At the r2SCAN ΔSCF level, an O atom (neighbours Ga at 1.91 Å (which has 4 O), Zn at 2.02 Å (4 O), Zn at 2.05 Å (4 O), In at 2.15 Å (5 O)) in amorphous multicomponent oxide with In, Ga and Zn cations in a mole ratio of 2:2:1 (quenched, defect-free, sample ID 8) (remark: not checked against measurements; a learned potential made the glass) shows a ΔBE(O 1s) relative to the O mean in the defect-free film of 0.80 eV. According to scalar-relativistic LDA, a neutral Ge atom interacting with a neutral Y atom in vacuum (lowest electronic state found, relative to the separated-atom limit) (remark: not checked against measurements) has an interaction energy at a separation of 0.7 Å of 601.1 eV, an interaction energy at a separation of 0.8 Å of 358.2 eV, an interaction energy at a separation of 0.9 Å of 225.3 eV, an interaction energy at a separation of 1 Å of 146.1 eV, an interaction energy at a separation of 1.1 Å of 95.80 eV and an interaction energy at a separation of 1.2 Å of 62.83 eV. According to optB88-vdW//r2SCAN+rVV10, the reaction Si-H* + Ru(C6H6)(chd) → Si-Ru(C6H6)(chd·H)* (Ru(C6H6)(chd) = (benzene)(1,3-cyclohexadiene)ruthenium) on Si(100)-(2×1) with two H per dimer, one on each dimer atom (in-plane cell area 1.18 nm²) (remark: r2SCAN+rVV10 missed its lab check on barriers; a lower path may exist) has a transition-state energy relative to the adsorbed state of 1.45 eV and a transition-state energy referenced to the reactants at infinite separation of 0.71 eV. At the transition-state theory on r2SCAN+rVV10 with RPBE's prefactor level, a single Cu adatom at a close-packed step of fcc Co(100) (remark: this method missed its lab check on barriers) shows a per-path rate constant for interlayer hopping down the step at 25 °C of 43 s⁻¹, a per-path rate constant for interlayer hopping down the step at 100 °C of 6400 s⁻¹, a per-path rate constant for interlayer hopping down the step at 250 °C of 1.9e+06 s⁻¹ and a per-path rate constant for interlayer hopping down the step at 400 °C of 4.5e+07 s⁻¹. According to HSE06 on r2SCAN+rVV10 geometries, a 4-layer stack of InSe in AbbA BaaB AccA CaaC stacking (sites lettered from the bottom, anions in capitals) (remark: not checked against measurements) has an E_VBM − E_vac (top-side vacuum, k at 0.11 of Γ→K) of -5.942 eV, a proportion of the valence-band-edge state localised in layer 1 from the bottom of 14 %, a proportion of the valence-band-edge state localised in layer 2 from the bottom of 36 %, a proportion of the valence-band-edge state localised in layer 3 from the bottom of 35 %, a proportion of the valence-band-edge state localised in layer 4 from the bottom of 14 % and an EC(Γ) − E_vac,top of -4.422 eV. At the harmonic transition-state theory on rev-vdW-DF2 level, Pt(PF3)2* → Pt(PF3)* + PF3* on Si-terminated PtSi(011) (lattice parameters b < a < c) (remark: this method missed its lab check on barriers) shows a log10 kf(200 °C) in s⁻¹ of 3.6, a log10 kf(300 °C) in s⁻¹ of 5.3, a log10 kf(400 °C) in s⁻¹ of 6.4 and a lg(k_rev/s⁻¹) at 300 °C, site-normalised, unit coverages of 11.0. According to ωB97M-V/SMD//B3LYP-D4, the breaking of the Si-N bond in a cluster model of SiCN, Si(NH2)3-N(CH3)2, on reaction with F⁻ in the aqueous phase (associative pathway, 3 additional explicit waters, etchant concentration 1 mol/L) (remark: this method missed its lab check; ωB97M-V's Si-N barriers are far below those from measured etch rates) has an in vacuo electronic energy contribution to the free energy of activation at 25 °C of -38.7 kJ mol⁻¹, a continuum solvation term of the activation Gibbs energy ΔG‡ at 25 °C of 32.4 kJ mol⁻¹, a ΔZPE‡ at 25 °C of 15.6 kJ mol⁻¹, a thermal correction to ΔH‡ at 25 °C (ZPE not included) of -6.0 kJ mol⁻¹ and an entropy correction (-TΔS) to the Gibbs activation energy at 25 °C of 67.7 kJ mol⁻¹. According to HSE06 (partly with r2SCAN force constants) + T-matrix and Boltzmann transport, an interstitial hydrogen atom in monoclinic HfO2 (defects of charge +1 at 1×10²⁰ cm⁻³, no scattering by free electrons or holes, mean over crystal directions) (remark: the same calculation in r2SCAN missed its lab check on dopants that give free carriers; the defect's scattering is probably a little low; the host's anharmonic force constants fit less well than usual) has a phonon thermal conductivity at 200 K of 20.0 W m-1 K-1, a phonon thermal conductivity at 400 K of 9.21 W m-1 K-1 and a phonon thermal conductivity at 600 K of 6.20 W m-1 K-1. According to r2SCAN meta-GGA, an O atom (bonded to 1 In and 3 Zn; 3.37 Å from the defect) at interstitial H (charge -1; as a hydroxyl; nearest metals In at 2.6 Å, In at 2.7 Å, In at 2.7 Å, Zn at 2.8 Å and Ga at 2.9 Å) in amorphous In-Ga-Zn oxide (In:Ga:Zn = 5:1:6) (remark: not checked against measurements; a learned potential made the glass; metals trap two of the electrons, and in HSE06 such forms are almost never as stable as charge +1; includes a lasting rearrangement of the glass; without the cell's charged background, about 0.2 eV higher per unit of positive charge; with the core hole its sign may differ) has a ΔEB(O 1s, initial state) with respect to the pristine-film O average of -0.07 eV and an initial-state O 1s core-level binding energy shift relative to the same atom in the defect-free structure of -0.02 eV. According to r2SCAN+rVV10, S in place of O at the 180° domain wall on (21-30) in wurtzite ZnO (an IDB* with a kink every 2½ cells, whose step moves those kinks, charge 0, one defect per 89 Å² of wall) (remark: not checked against measurements) has an Ea for the wall step through the defect, easier direction of 0.382 eV, a domain-wall step barrier through the defect, harder direction of 0.387 eV, a maximum cumulative energy rise as the domain wall passes the defect, easier direction of 0.519 eV, a highest overall energy barrier for domain-wall motion past the defect in the harder direction of 0.537 eV and an Eb of the pristine domain wall (same wall area) of 0.491 eV. At the B2GP-PLYP-D3(BJ)//ωB97X-D3(BJ) level, the splitting of a free TaHF2 molecule into neutral TaHF and F fragments (remark: not checked against measurements; a ground state's spin is unsure) shows a bond dissociation energy at 0 K of 6.97 eV. At the PBE0-D3(BJ) level, the gas-phase reaction SiF3(NMe2) → SiHF3 + MeN=CH2 shows an absolute value of the TS imaginary frequency of 871 1/cm, a length of the C-H bond being cleaved at the first-order saddle point of 1.828 Å, a length of the Si-N bond being cleaved at the first-order saddle point of 1.813 Å and a TS Si-H bond distance (bond being made) of 1.658 Å. According to r2SCAN+rVV10, wurtzite GaN with Sc on 50% of the cation sites (stress-free, one quasi-random Ga24Sc24N48 cell) has an average Bader charge per Ga atom of 1.64 e, an average Bader charge per Sc atom of 1.89 e and an average Bader charge per N atom of -1.76 e. At the rev-vdW-DF2 level, the reaction Ru(chd)(CO)3* → Ru(cyclo[CH2CHCHCHCHCH])(CO)3* + H* on Ru(0001) precovered with 10.1 O per nm² (1.59 nm² cell, chd: 1,3-cyclohexadiene) shows a transition-state C–H bond length for the bond being broken of 1.74 Å, a magnitude of the imaginary vibrational wavenumber at the saddle point, slab kept rigid of 329 1/cm, a Q_ads^TS (Bader, net) of 0.64 e and a ZPE correction to the forward barrier of -0.12 eV. At the rev-vdW-DF2 level, O3/Pd(111), clean surface (non-dissociative adsorption, θ = 0.95 nm⁻²) (remark: at best metastable, as a reacted form is lower in r2SCAN+rVV10) shows a shortest adsorbate–surface O–Pd distance of 2.02 Å. At the PBEsol on rescaled r2SCAN geometries level, cleavage on the (111) plane of RuAl (Pm-3m) (with a stepped cut in a cell of 4.22 × 7.30 Å) (remark: not checked against measurements; may be of another magnetic state) shows a work of cleavage into two relaxed surfaces with the energetically most favourable structure found at the r2SCAN level of 5.98 J/m^2. At the LC-ωPBE-D3(BJ)/SMD//B3LYP-D4 level, the aqueous-phase reaction of H2O with GeH(GeH3)2-GeH3 (Ge cluster model) that breaks the Ge-Ge bond (microsolvated by 3 additional waters, in pure water, direct adduct-free channel) (remark: this method missed its lab check; no saddle was found, so a constrained structure stands in for it) shows a ΔG(TS1) vs. separated reactants (Ge-O forms, Ge-Ge breaks, H transfer, 25 °C) of 190.7 kJ mol⁻¹. At the optB88-vdW//rev-vdW-DF2 level, the dissociation step *Rh(CH2CHCH)(CO)2 → *Rh(CO)2 + *CH2CHCH on O/Rh(111) with 9.9 O atoms per nm² already on the surface (slab cell with a surface area of 1.01 nm²) (remark: the same calculation in rev-vdW-DF2 missed its lab check on clean surfaces' barriers; the layer rearranges into a higher form than its reference, and a lower one may exist; the search may have missed a lower arrangement of the layer; it binds differently on the clean surface; the clean surface's value is doubtful) shows a ΔEa,app (covered − clean), with gas-phase reference states of 3.16 eV. According to one-shot HSE06 on r2SCAN+rVV10 orbitals and geometries, an unsupported (101) nanosheet comprising 5 cationic layers of t-Hf0.5Zr0.5O2 (P42/nmc) (hkl relative to a 3.6 Å × 3.6 Å × 5.2 Å cell, alternating Hf and Zr cation planes, unpassivated) (remark: this method missed its lab check; the k-mesh can miss a band edge) has an ionization energy from the bulk VBM averaged over both surfaces of 8.34 eV. At the ωB97M-V//ωB97X-D3(BJ) level, gaseous MoO2(OH)2 (name: dihydroxodioxomolybdenum) (remark: not checked against measurements) shows a VIE of 11.47 eV, an adiabatic ionization potential of 10.83 eV, a vertical first electron affinity of 0.35 eV, an adiabatic electron affinity (AEA) of 1.59 eV and a negative-ion vertical detachment energy of 2.67 eV. At the LAK on r2SCAN geometries level, an In atom (bonded to 6 O; to 5 O without the defect; 3.01 Å from the defect) at interstitial H (charge +1; as a hydroxyl; nearest metals In at 2.6 Å, Zn at 2.6 Å, In at 2.7 Å, In at 2.9 Å and In at 3.0 Å) in amorphous In-Zn oxide (In:Zn = 1:1) (remark: such values missed their lab check, which had only other elements; a learned potential made the glass; includes a lasting rearrangement of the glass) shows a quadrupole coupling constant C_Q of ¹¹⁵In of -146 MHz. At the transition-state theory on ωB97M(2)//PBE0-D3(BJ) level, the gas-phase reaction GaMe2(NHiPr) → GaMe2(NH2) + propene (remark: not checked against measurements) shows a log10(k∞/s⁻¹) at 200 °C of -20.1, a log10(k∞/s⁻¹) at 300 °C of -14.2 and a log10(k∞/s⁻¹) at 400 °C of -10.0. According to ωB97M-V/SMD//B3LYP-D4, the reaction of Hf(OH)3(NHHf(OH)3) with H2O2 in water to yield Hf(OH)3(OOH) and Hf(OH)3(NH2) (1 M undissociated species in pure water, implicit solvent only) (remark: checked against only a few measurements) has a ΔG_rxn at 25 °C of -56.1 kJ mol⁻¹ and an electronic energy of reaction of -61.1 kJ mol⁻¹. According to ωB97M-V//ωB97X-D3(BJ), the product complex of the gas-phase reaction CoCp(CO)2 + SiCl(OSiH3)3 → CoCl(CO)2 + Si(OSiH3)3(cyclo[CHCHCHCHCH]) (singlet; second reactant: a molecular model of a chloride; surface modeled: silica) (remark: not checked against measurements) has a 298 K enthalpy referenced to the isolated reactants of 97.8 kJ mol⁻¹.